Computed values

Compound  Space group  Case  Method  Remark  Result
rocksalt lanthanum monoselenide  -  -  DFT-LDA  -  density of electronic states g(E) within roughly 0.2 eV on either side of the Fermi level 0.575 states/eV per atom; Fermi velocity averaged over the Fermi surface 7.075 10⁵ m/s
AgCu2Sn  Pmn21  (100)-oriented surface, 4.4 Å film  DFT (PBE)  doubtful  density of electronic states g(E) within roughly 0.2 eV on either side of the Fermi level 0.391 states/eV per atom
Pd2GeSi  Pmn21  (100) surface, 3.4 Å film  DFT (PBEsol)  -  density of electronic states g(E) within roughly 0.2 eV on either side of the Fermi level 0.416 states/eV per atom
Ag2CuSn  Pmn21  (100)-oriented surface, 6.9 Å film  DFT (PBE)  -  density of electronic states g(E) within roughly 0.2 eV on either side of the Fermi level 0.319 states/eV per atom
ZrSnSe2Te2  Pm  -  DFT (PBEsol)  -  density of electronic states g(E) within roughly 0.2 eV on either side of the Fermi level 0.292 states/eV per atom
C49 zirconium disilicide  -  -  DFT-LDA  -  density of electronic states g(E) within roughly 0.2 eV on either side of the Fermi level 0.239 states/eV per atom
MnP-type zirconium monotelluride  -  -  DFT-LDA  -  density of electronic states g(E) within roughly 0.2 eV on either side of the Fermi level 0.404 states/eV per atom
MnFe2Co  P4mm  (110) surface, 8.0 Å film  DFT (r2SCAN)  -  density of electronic states g(E) within roughly 0.2 eV on either side of the Fermi level 0.834 states/eV per atom; DOS spin polarization near E_F -54.85 %; maximum local spin moment 3.715 μB
MgAl2  Cmmm  (010)-oriented surface, 18.9 Å film  DFT (PBE)  -  density of electronic states g(E) within roughly 0.2 eV on either side of the Fermi level 0.409 states/eV per atom
Sc5N4P  I4/m  (001)-oriented surface, 7.1 Å film  DFT-LDA  -  density of electronic states g(E) within roughly 0.2 eV on either side of the Fermi level 0.025 states/eV per atom
HfTiGe2Si2  C2  (100)-oriented surface, 8.7 Å film  DFT (PBEsol)  -  density of electronic states g(E) within roughly 0.2 eV on either side of the Fermi level 0.482 states/eV per atom
ordered Ga0.5Al0.5  -  thin (10-10)-oriented layer, about 8 Å thick ({211} on the underlying cubic axes), with In for the outermost Al  DFT (PBEsol)  doubtful  density of electronic states g(E) within roughly 0.2 eV on either side of the Fermi level 0.445 states/eV per atom